Q: What does vdW-DF-cx give for C$_{4}$NbZr$_{3}$ (space group No. 166) (-1.2% axial strain in the [1$\bar{1}$00] direction)?
A: The DOS near E$_{F}$ (about ±0.2 eV) is 0.272 states/eV per atom.

Task: estimate the DFT (PBE) result for CdHgMg$_{3}$SSe$_{4}$ (space group No. 6) (biaxial ε$_{∥}$ = +2.4%, (001) plane).
Answer: reciprocal of the direction-averaged inverse hole effective mass 0.259 m_e

Q: What does LAK give for CrGeMnP (space group No. 8) (-1% axial strain in the [100] direction) (remark: doubtful)?
A: The DOS near E$_{F}$ (about ±0.4 eV) is 0.424 states/eV per atom and the maximum atom-resolved spin moment is 2.663 μB.

Q: What does PET-OMAD-S (machine-learned potential) give for ordered Ge$_{0.75}$Si$_{0.25}$ (space group No. 187) (-2% axial strain in the [0001] direction)?
A: The volume per atom is 22 A^3/atom.

Task: estimate the DFT-LDA result for AgSeTl (space group No. 62) (lattice parameters set to AgTlTe values).
Answer: calculated bandgap 0.0 eV

Q: What does PET-OMat-S (machine-learned potential) give for Co$_{3}$LiO$_{6}$ (space group No. 12) (biaxial ε$_{∥}$ = +1%, (001) plane)?
A: The volume per atom is 10 A^3/atom.

Q: What does PBE+D3(BJ) give for Mo$_{2}$S$_{3}$Se$_{5}$W$_{2}$ (space group No. 156) (at p = 2 GPa)?
A: The volume per atom is 18 A^3/atom.

Task: estimate the GW (G0W0@PBE) result for CaO$_{2}$Pb (space group No. 187).
Answer: calculated minimum direct band gap 2.235 eV

Task: estimate the PET-OMAD-S (machine-learned potential) result for Mg5Au (space group R32).
Answer: ΔH$_{f}$ -0.2 eV/atom

As measured, Fe (bcc, Im-3m) has a bulk modulus of 169.8 GPa.
Q: What does DFT (PBE) give for epsilon-Fe?
A: The compression modulus is 290 GPa.

Q: What does RPBE give for a two-dimensional structure of GaTe?
A: The electron effective mass is 0.28 m_e.

Task: estimate the r2SCAN meta-GGA result for GaInO$_{4}$Zn (space group No. 160) (lattice parameters set to GaCdInO$_{4}$ values).
Answer: reciprocal of the direction-averaged inverse hole effective mass 1.124 m_e

Task: estimate the DFT (PBE) result for LaPd$_{2}$Sb$_{2}$ (space group No. 129).
Answer: ΔH$_{f}$ -0.9 eV/atom

In the lab, unstrained MnTe (NiAs type, P63/mmc) shows an ordered moment of 5 μB (for Mn).
Q: What does DFT (PBE) give for MnTe (space group No. 194) (shear strain of +6.75% between the [11$\bar{2}$0] and [0001] directions)?
A: The average electron speed at the Fermi level is 3.445 10⁵ m/s and the maximum atom-resolved spin moment is 4.210 μB.

Q: What does vdW-DF-cx give for Pt$_{2}$SnTaTe$_{8}$ (space group No. 10)?
A: The DOS near E$_{F}$ (about ±0.4 eV) is 0.564 states/eV per atom.

Q: What does DFT (PBEsol) give for GaN$_{4}$ScY$_{2}$ (space group No. 156) (at p = 3 GPa)?
A: The calculated minimum direct band gap is 1.004 eV.

Task: estimate the DFT (PBEsol) result for Ir$_{2}$N (space group No. 225).
Answer: volume per atom 12 A^3/atom

Task: estimate the revPBE result for ordered Ga$_{0.5}$Al$_{0.5}$Sb (space group No. 156).
Answer: ΔH$_{f}$ -0.2 eV/atom

Q: What does r²SCAN+D3(BJ) give for MgSnO2 (space group Imma) (-2.4% uniaxial strain along [010])?
A: The lattice constant a is 5.449 Å, the b-axis length is 5.391 Å, the lattice parameter c is 8.816 Å, the density ρ is 4.489 g/cc, the mean NN distance is 2.026 Å and the shortest Mg–neighbor distance in the first coordination shell is 1.974 Å.

Task: estimate the DFT (PBE) result for HfZrGe2 (space group P4/mmm).
Answer: ρ × λ (directional average) 37.35 10⁻¹⁶ Ω m², basal-plane resistivity scaling figure of merit (ρ$_{0λ}$) 37.90 10⁻¹⁶ Ω m², out-of-plane (c-axis) ρλ product 36.29 10⁻¹⁶ Ω m², isotropic Poisson ratio (VRH) 0.314, longitudinal sound velocity v$_{l}$ (polycrystalline) 4.576 km s⁻¹ and v$_{t}$ (polycrystal) 2.381 km s⁻¹

Task: estimate the DFT (PBE) result for cubic perovskite CsF$_{3}$Pb.
Answer: electron effective mass 0.42 m_e

Q: What does DFT (PBE) give for BrClZr (space group No. 129) (lattice parameters set to TiBrCl values)?
A: The calculated bandgap is 0.0 eV.

Q: What does DFT-LDA give for CoInSeTe (space group No. 156)?
A: The volume per atom is 21 A^3/atom.

Q: What does vdW-DF2 give for InLiO$_{2}$ (space group No. 123)?
A: The volume per atom is 12 A^3/atom.